DFT results

[PBEsol on HSE06 geometries] alpha-gallium nitride, F–Cd complex (F_N–Cd_Ga), charge 0, spin 1/2, about C1 symmetry, nucleus: F with 2 Ga at 1.96 Å and 1 Cd at 2.36 Å, part of the defect, 2.48 Å from the atom with the most spin (remark: this charge is never the stable one; in a test radical the isotropic part was over 25% off the all-electron value): isotropic ¹⁹F hyperfine coupling constant = 1446 MHz, ¹⁹F axial hyperfine parameter (A∥ − a_iso)/2 = 75.4 MHz